Simulation summary

[rev-vdW-DF2] I_Si in TiSi(210) (Si/Ti-terminated, site depth 5.0 Å), axes b < c < a: height h of I above the top atoms of the bare surface = -4.95 angstrom, I displacement from the ideal lattice site = 0.19 angstrom, d_min(I–Ti) = 2.59 angstrom, d_min(I–Si) = 2.73 angstrom, Bader charge on I = -0.92 e, Δr_max (host atoms) = 0.28 angstrom